Simulation summary

r2SCAN+rVV10 gives Y30CsN30 (C2/m) a density ρ of 5.82 g cm⁻³, an energy relative to competing phases of 88 meV atom⁻¹, an E_coh of 6.42 eV per atom and a DOS at EF of 0.06 per eV per atom.

r2SCAN+rVV10 gives Ga2TlKS4 (C2/c) a density ρ of 4.33 g cm⁻³, an energy relative to competing phases of -3 meV atom⁻¹ and an E_coh of 3.72 eV per atom.

r2SCAN+D4 predicts that ScBr2 (P-3m1) has a density ρ of 4.26 g cm⁻³, an energy relative to competing phases of 40 meV atom⁻¹ and a DOS at EF of 0.54 per eV per atom.

r²SCAN gives PaCsO3 (Pm-3m) a density ρ of 7.87 g cm⁻³, an energy relative to competing phases of 5 meV atom⁻¹ and an E_coh of 6.41 eV per atom.

r²SCAN predicts that Zn4GaAlAs2Se4 (Pm) has a density ρ of 5.01 g cm⁻³, an energy relative to competing phases of 10 meV atom⁻¹ and an E_coh of 3.08 eV per atom.

r2SCAN+D4 predicts that BiSbO2S (P21/m) has a density ρ of 6.21 g cm⁻³ and an energy relative to competing phases of 31 meV atom⁻¹.

r2SCAN+rVV10 predicts that AgGaTe2 (I-42d) has a density ρ of 5.96 g cm⁻³ and an E_coh of 3.10 eV per atom. When it is measured, the density is 6.05 g/cm³ (chalcopyrite, X-ray) and the cohesive energy is 2.81 eV per atom (heat of atomization).

r2SCAN+rVV10 predicts that MgSb2O6 (P321) has a density ρ of 5.95 g cm⁻³, an energy relative to competing phases of 29 meV atom⁻¹ and an E_coh of 4.72 eV per atom. As measured, MgSb2O6 (byströmite, P42/mnm) has a density of 5.99 g/cm³ (calculated from X-ray cell).

r2SCAN+rVV10 gives CuPSe2 (P21/c) a density ρ of 4.82 g cm⁻³, an energy relative to competing phases of -25 meV atom⁻¹ and an E_coh of 3.45 eV per atom.

r²SCAN predicts that InHf4S8 (R3m) has a density ρ of 5.11 g cm⁻³, an energy relative to competing phases of 26 meV atom⁻¹, an E_coh of 5.60 eV per atom and a DOS at EF of 0.33 per eV per atom.

r²SCAN predicts that Ti4Cd2Mg6O7 (P-3m1) has a density ρ of 5.01 g cm⁻³, an energy relative to competing phases of 33 meV atom⁻¹, an E_coh of 4.86 eV per atom and a DOS at EF of 0.10 per eV per atom.

r²SCAN predicts that ScCuBaS3 (Cmcm) has a density ρ of 4.43 g cm⁻³, an energy relative to competing phases of -75 meV atom⁻¹ and an E_coh of 5.03 eV per atom.

r²SCAN predicts that Na2GeTeO6 (R3) has a density ρ of 4.74 g cm⁻³, an energy relative to competing phases of -44 meV atom⁻¹ and an E_coh of 4.22 eV per atom.

r²SCAN predicts that CuPr2Ge6H4 (C2/m) has a density ρ of 5.89 g cm⁻³ and a DOS at EF of 0.106 per eV per atom.

r²SCAN predicts that TaNiPt (Ama2) has a density ρ of 16.51 g cm⁻³, an energy relative to competing phases of 1 meV atom⁻¹, an E_coh of 6.68 eV per atom and a DOS at EF of 0.38 per eV per atom.

r²SCAN gives Ta2BaSe4 (Pbcm) a density ρ of 7.71 g cm⁻³, an energy relative to competing phases of 46 meV atom⁻¹ and an E_coh of 5.29 eV per atom.